{"compound": "amorphous indium gallium zinc oxide with an atomic ratio of In:Ga:Zn = 1:1:2", "system": "Zn atom (bonded to 6 O; to 5 O without the defect; 2.54 Å from the defect) at interstitial H (charge -1; as a hydroxyl; nearest metals Zn at 2.5 Å, Zn at 2.5 Å, Zn at 2.7 Å, Ga at 2.8 Å and In at 3.1 Å)", "method": "LAK on r²SCAN geometries", "remark": "such values missed their lab check; a learned potential made the glass; it may ionize in a larger cell; metals trap two of the electrons, and in HSE06 such forms are almost never as stable as charge +1; includes a lasting rearrangement of the glass", "C_Q(⁶⁷Zn) [MHz]": -14.3}
{"compound": "amorphous indium gallium zinc oxide with an atomic ratio of In:Ga:Zn = 1:3:6", "system": "Zn atom (with a share of the trapped electrons; neighbours O at 2.02, 2.02 and 2.08 Å; nearest metal Ga at 2.46 Å; 1.74 Å from the defect) at an O vacancy (charge 0; the missing O was bonded to 1 Ga and 3 Zn; nearest metals Ga at 1.4 Å, Zn at 1.7 Å, Zn at 1.8 Å, Zn at 2.5 Å and Zn at 3.5 Å)", "method": "r2SCAN", "remark": "such values missed their lab check; a learned potential made the glass", "C_Q(⁶⁷Zn) [MHz]": 23.7, "quadrupolar asymmetry": 0.42}
{"compound": "amorphous oxide of In and Zn in the atomic ratio 1:2", "system": "Zn atom (bonded to 4 O; 2.94 Å from the defect) at interstitial H (charge -1; as H on metal; nearest metals Zn at 1.7 Å, Zn at 1.7 Å, Zn at 2.6 Å, Zn at 2.7 Å and Zn at 2.9 Å)", "method": "r2SCAN", "remark": "such values missed their lab check; a learned potential made the glass; usually not the lowest form at this charge; includes a lasting rearrangement of the glass", "C_Q(⁶⁷Zn) [MHz]": -18.4, "quadrupolar asymmetry": 0.77}
{"compound": "amorphous indium gallium zinc oxide with an atomic ratio of In:Ga:Zn = 2:1:3", "system": "Zn atom (neighbours O at 1.88, 1.93 and 2.03 Å; H at 1.66 Å; nearest metal Zn at 2.66 Å; 1.66 Å from the defect) at interstitial H (charge -1; as H on metal; nearest metals Zn at 1.7 Å, Zn at 1.8 Å, Zn at 1.9 Å, Ga at 3.5 Å and In at 3.5 Å)", "method": "HSE06 on r²SCAN geometries", "remark": "such values missed their lab check; a learned potential made the glass; usually not the lowest form at this charge; includes a lasting rearrangement of the glass", "C_Q(⁶⁷Zn) [MHz]": -18.4, "quadrupolar asymmetry": 0.41}
{"compound": "amorphous In-Ga-Zn oxide (In:Ga:Zn = 5:1:3)", "system": "Zn atom (bonded to 5 O; 3.31 Å from the defect) at an O vacancy (charge +2; the missing O was bonded to 1 In, 1 Ga and 1 Zn; nearest metals Ga at 1.8 Å, Zn at 2.1 Å, In at 2.4 Å, Zn at 3.3 Å and In at 3.4 Å)", "method": "HSE06 on r²SCAN geometries", "remark": "such values missed their lab check; a learned potential made the glass; the sign means little, as η is near 1", "C_Q(⁶⁷Zn) [MHz]": -23.3}
{"compound": "amorphous indium gallium zinc oxide with an atomic ratio of In:Ga:Zn = 2:3:1", "system": "Zn atom (bonded to 4 O; 3.63 Å from the defect) at interstitial H (charge -1; as H on metal; nearest metals Ga at 1.7 Å, Zn at 1.7 Å, Ga at 2.5 Å, In at 3.5 Å and In at 3.6 Å)", "method": "HSE06 on r²SCAN geometries", "remark": "such values missed their lab check; a learned potential made the glass; usually not the lowest form at this charge; includes a lasting rearrangement of the glass", "C_Q(⁶⁷Zn) [MHz]": -21.8}
{"compound": "amorphous indium gallium zinc oxide with an atomic ratio of In:Ga:Zn = 1:2:1", "system": "Zn atom (bonded to 4 O at 1.98 to 2.01 Å), pristine structure from quench run 6", "method": "r²SCAN with semicore states", "remark": "such values missed their lab check; a learned potential made the glass", "C_Q(⁶⁷Zn) [MHz]": 27.2}
{"compound": "amorphous oxide of Ga and Zn in the atomic ratio 2:1", "system": "Zn atom (bonded to 4 O; 3.58 Å from the defect) at interstitial H (charge -1; as H on metal; nearest metals Zn at 1.6 Å, Ga at 1.9 Å, Ga at 2.9 Å, Ga at 2.9 Å and Ga at 3.0 Å)", "method": "LAK on r²SCAN geometries", "remark": "such values missed their lab check; a learned potential made the glass; usually not the lowest form at this charge", "C_Q(⁶⁷Zn) [MHz]": 33.2}
{"compound": "amorphous In-Ga-Zn oxide (In:Ga:Zn = 3:1:1)", "system": "Zn atom (neighbours O at 1.92, 1.93 and 1.98 Å; H at 1.75 Å; nearest metal Ga at 2.96 Å; 1.75 Å from the defect) at an O vacancy holding two H (charge 0; as two H on metals; the missing O was bonded to 4 In; nearest metals In at 2.1 Å, In at 2.2 Å, In at 2.4 Å, In at 2.6 Å and In at 3.8 Å)", "method": "LAK on r²SCAN geometries", "remark": "such values missed their lab check; a learned potential made the glass; the structure isn't a minimum in HSE06", "C_Q(⁶⁷Zn) [MHz]": 21.5, "quadrupolar asymmetry": 0.72}
{"compound": "amorphous Ga-Zn oxide (Ga:Zn = 1:2)", "system": "Zn atom (bonded to 5 O at 1.94 to 2.40 Å), defect-free, quenched sample 3", "method": "LAK on r²SCAN geometries", "remark": "such values missed their lab check; a learned potential made the glass", "C_Q(⁶⁷Zn) [MHz]": -22.6}
{"compound": "amorphous oxide of In and Zn in the atomic ratio 1:5", "system": "Zn atom (bonded to 4 O; 3.78 Å from the defect) at interstitial H (charge +1; as a hydroxyl; nearest metals Zn at 2.2 Å, Zn at 2.3 Å, Zn at 2.5 Å, Zn at 2.8 Å and Zn at 2.9 Å)", "method": "HSE06 on r²SCAN geometries", "remark": "such values missed their lab check; a learned potential made the glass", "C_Q(⁶⁷Zn) [MHz]": 18.6}
{"compound": "amorphous oxide of In and Zn in the atomic ratio 1:3", "system": "Zn atom (bonded to 4 O; 2.36 Å from the defect) at interstitial H (charge -1; as a hydroxyl; nearest metals Zn at 2.2 Å, Zn at 2.4 Å, Zn at 2.5 Å, Zn at 2.5 Å and Zn at 2.6 Å)", "method": "LAK on r²SCAN geometries", "remark": "such values missed their lab check; a learned potential made the glass; it may ionize in a larger cell; metals trap two of the electrons, and in HSE06 such forms are almost never as stable as charge +1", "C_Q(⁶⁷Zn) [MHz]": 19.6}
{"compound": "amorphous Ga-Zn oxide (Ga:Zn = 5:1)", "system": "Zn atom (bonded to 4 O; 3.26 Å from the defect) at an O vacancy (charge 0; the missing O was bonded to 3 Ga; nearest metals Ga at 1.5 Å, Ga at 1.5 Å, Ga at 2.0 Å, Ga at 3.2 Å and Zn at 3.3 Å)", "method": "HSE06 on r²SCAN geometries", "remark": "such values missed their lab check; a learned potential made the glass", "C_Q(⁶⁷Zn) [MHz]": -17.0}
{"compound": "amorphous oxide of Ga and Zn in the atomic ratio 1:5", "system": "Zn atom (bonded to 3 O and 1 H; to 4 O without the defect; 1.89 Å from the defect) at an O vacancy holding one H (charge +1; as H on metal; the missing O was bonded to 2 Ga and 1 Zn; nearest metals Ga at 1.7 Å, Zn at 2.0 Å, Ga at 2.9 Å, Zn at 3.1 Å and Ga at 3.4 Å)", "method": "HSE06 on r²SCAN geometries", "remark": "such values missed their lab check; a learned potential made the glass", "C_Q(⁶⁷Zn) [MHz]": 27.0}
{"compound": "amorphous indium gallium zinc oxide with an atomic ratio of In:Ga:Zn = 3:2:1", "system": "Zn atom (bonded to 3 O; to 4 O without the defect; 2.63 Å from the defect) at an O vacancy (charge +2; the missing O was bonded to 1 Ga and 3 Zn; nearest metals Zn at 2.4 Å, Zn at 2.5 Å, Zn at 2.6 Å, Ga at 2.7 Å and In at 3.1 Å)", "method": "r2SCAN", "remark": "such values missed their lab check; a learned potential made the glass", "C_Q(⁶⁷Zn) [MHz]": 58.1, "quadrupolar asymmetry": 0.21}
{"compound": "amorphous indium gallium zinc oxide with an atomic ratio of In:Ga:Zn = 5:1:6", "system": "Zn atom (bonded to 4 O at 1.88 to 2.03 Å), pristine structure from quench run 7", "method": "r²SCAN with semicore states", "remark": "such values missed their lab check; a learned potential made the glass; the sign means little, as η is near 1", "C_Q(⁶⁷Zn) [MHz]": 13.4}
{"compound": "a-InGaZnO4", "system": "Zn atom (bonded to 4 O; 2.84 Å from the defect) at an O vacancy holding one H (charge -1; as H on metal; the missing O was bonded to 1 In, 1 Ga and 1 Zn; nearest metals Zn at 1.7 Å, In at 1.9 Å, Ga at 2.3 Å, Ga at 2.6 Å and Ga at 3.1 Å)", "method": "r2SCAN", "remark": "such values missed their lab check; a learned potential made the glass; it may ionize in a larger cell; metals trap two of the electrons, and in HSE06 such forms are almost never as stable as charge +1", "C_Q(⁶⁷Zn) [MHz]": 9.9, "quadrupolar asymmetry": 0.70}
{"compound": "amorphous indium gallium zinc oxide with an atomic ratio of In:Ga:Zn = 1:3:2", "system": "Zn atom (bonded to 4 O; 2.38 Å from the defect) at interstitial H (charge -1; as a hydroxyl; nearest metals Zn at 2.4 Å, Zn at 2.4 Å, Zn at 2.4 Å, Ga at 2.6 Å and In at 2.7 Å)", "method": "HSE06 on r²SCAN geometries", "remark": "such values missed their lab check; a learned potential made the glass; metals trap two of the electrons, and in HSE06 such forms are almost never as stable as charge +1; includes a lasting rearrangement of the glass", "C_Q(⁶⁷Zn) [MHz]": -26.3}
{"compound": "amorphous In-Ga-Zn oxide (In:Ga:Zn = 1:1:4)", "system": "Zn atom (bonded to 4 O; 3.61 Å from the defect) at interstitial H (charge -1; as a hydroxyl; nearest metals Zn at 2.4 Å, Ga at 2.6 Å, Zn at 2.6 Å, Ga at 2.7 Å and Zn at 2.8 Å)", "method": "r2SCAN", "remark": "such values missed their lab check; a learned potential made the glass; the structure isn't a minimum in HSE06; it may ionize in a larger cell; metals trap two of the electrons, and in HSE06 such forms are almost never as stable as charge +1; includes a lasting rearrangement of the glass", "C_Q(⁶⁷Zn) [MHz]": 39.7, "quadrupolar asymmetry": 0.19}
{"compound": "amorphous indium gallium zinc oxide with an atomic ratio of In:Ga:Zn = 2:1:2", "system": "Zn atom (bonded to 4 O; 3.95 Å from the defect) at an O vacancy holding one H (charge -1; as H on metal; the missing O was bonded to 1 In, 1 Ga and 1 Zn; nearest metals Ga at 1.5 Å, Zn at 1.9 Å, In at 2.0 Å, Zn at 3.4 Å and Zn at 3.7 Å)", "method": "HSE06 on r²SCAN geometries", "remark": "such values missed their lab check; a learned potential made the glass; it may ionize in a larger cell; metals trap two of the electrons, and in HSE06 such forms are almost never as stable as charge +1", "C_Q(⁶⁷Zn) [MHz]": -26.1}
{"compound": "amorphous indium gallium zinc oxide with an atomic ratio of In:Ga:Zn = 1:4:1", "system": "Zn atom (bonded to 4 O; 2.94 Å from the defect) at an O vacancy holding two H (charge 0; as two H on metals; the missing O was bonded to 1 In, 1 Ga and 1 Zn; nearest metals Zn at 2.1 Å, Ga at 2.2 Å, In at 2.6 Å, Ga at 2.8 Å and Zn at 3.1 Å)", "method": "HSE06 on r²SCAN geometries", "remark": "such values missed their lab check; a learned potential made the glass", "C_Q(⁶⁷Zn) [MHz]": 9.7}
{"compound": "amorphous oxide of Ga and Zn in the atomic ratio 1:1", "system": "Zn atom (bonded to 4 O at 1.90 to 2.06 Å) (the higher in coupling of 2 such), pristine structure from quench run 3", "method": "r²SCAN with semicore states", "remark": "such values missed their lab check; a learned potential made the glass", "C_Q(⁶⁷Zn) [MHz]": 25.1}
{"compound": "amorphous oxide of In and Zn in the atomic ratio 2:1", "system": "Zn atom (bonded to 4 O; 2.39 Å from the defect) at interstitial H (charge -1; as a hydroxyl; nearest metals Zn at 2.4 Å, In at 2.8 Å, In at 2.9 Å, In at 3.0 Å and In at 3.1 Å)", "method": "HSE06 on r²SCAN geometries", "remark": "such values missed their lab check; a learned potential made the glass; metals trap two of the electrons, and in HSE06 such forms are almost never as stable as charge +1", "C_Q(⁶⁷Zn) [MHz]": -27.7}
{"compound": "amorphous In-Zn oxide (In:Zn = 1:1)", "system": "Zn atom (bonded to 3 O and 1 H; to 4 O without the defect; 1.98 Å from the defect) at an O vacancy holding one H (charge +1; as H on metal; the missing O was bonded to 1 In and 3 Zn; nearest metals In at 1.8 Å, Zn at 2.1 Å, Zn at 2.3 Å, Zn at 3.1 Å and Zn at 3.3 Å)", "method": "HSE06 on r²SCAN geometries", "remark": "such values missed their lab check; a learned potential made the glass; includes a lasting rearrangement of the glass", "C_Q(⁶⁷Zn) [MHz]": -39.1}